PBEsol gives SrAg2Ge2 (I4/mmm) a formation energy of -0.38 eV/atom.
LDA predicts that ZrSi5C6 (P3m1) (remark: doubtful: it includes the strain energy of another functional's geometry) has a formation energy of -0.14 eV/atom.
PET-OMat-S (machine-learned potential) gives WTiC (Pna21) a formation energy of -0.48 eV/atom.
PBE predicts that Ti7CN6 (R-3m) has a formation energy of -1.63 eV/atom.
LDA gives HfZrCN (R3m) a formation energy of -1.64 eV/atom.
rev-vdW-DF2 gives AgCu2Sb (F-43m) a formation energy of 0.26 eV/atom.
PBEsol gives Sc4IrCuAl2 (R-3m) (remark: doubtful: it includes the strain energy of another functional's geometry) a formation energy of -0.53 eV/atom.
r2SCAN gives Na9Si4 (Cmcm) a formation energy of 0.03 eV/atom.
r²SCAN+SOC gives InAl2AsSb2 (Cm) a formation energy of -0.33 eV/atom.
PBE predicts that Ge8SSe7 (Pm) (remark: doubtful: it includes the strain energy of another functional's geometry) has a formation energy of -0.25 eV/atom.
r2SCAN predicts that TiW2NbCo8 (R3m) (remark: doubtful) has a formation energy of -0.02 eV/atom.
MACE-MPA-0 (machine-learned potential) predicts that hexagonal LaH3O3 has a formation energy of -2.11 eV/atom. Experimentally, LaH3O3 (P63/m) has a formation enthalpy of -1410 kJ/mol (298.15 K).
PBE predicts that RbSmNiTe3 (Cmcm) has a formation energy of -1.10 eV/atom.
PBE predicts that CsCl-type table salt has a formation energy of -1.68 eV/atom. When NaCl (halite, Fm-3m) is measured, the formation enthalpy is -411.15 kJ/mol, or -2.1307 eV/atom (298 K).
PBE gives Au3Ag3Sn2 (Pmm2) (remark: doubtful: it includes the strain energy of another functional's geometry) a formation energy of -0.04 eV/atom.
SCAN gives TiAlO3 (R32) (remark: doubtful: it includes the strain energy of another functional's geometry) a formation energy of -3.24 eV/atom.